PET-OMAD-S (machine-learned potential) gives SiC3 (P-4m2) (remark: doubtful: the cell and its end members may not have kept one structure) an alloy formation energy referenced to the Fd-3m phases of carbon and silicon of 391.3 meV/atom.
PET-OMAD-S (machine-learned potential) predicts that Si5C3 (P-43m) has an alloy formation energy referenced to the Fd-3m phases of carbon and silicon of 131.7 meV/atom.
DFT (PBEsol) gives 3C-SiC (F-43m) (remark: doubtful) an alloy formation energy referenced to the Fd-3m phases of carbon and silicon of -271.8 meV/atom.
DFT (r2SCAN) predicts that Si3C5 (P-43m) has an alloy formation energy referenced to the Fd-3m phases of carbon and silicon of 101.7 meV/atom.